First-principles data

With r²SCAN+rVV10, we obtain for a surface Si atom (bonded to 3 N, and to N of the adsorbate; 1.4 Å below the adsorbate-free surface's top heavy atom) beside intact adsorbed Sn(NMe2)4 on amorphous Si3N4 with 4.3 NH2 and 4.3 NH per nm² (coverage 0.86 per nm²) (remark: one small patch, and a learned potential made the glass; the surface is metastable, as it has a lower form; partly dissociated, with a bond stretched by over 18%; a bond of the surface opens) a smallest bonded Si–N distance of 1.70 angstrom, a longest Si–N bond of 1.78 angstrom and a Si(surface)-N(adsorbate) bond distance of 1.83 angstrom.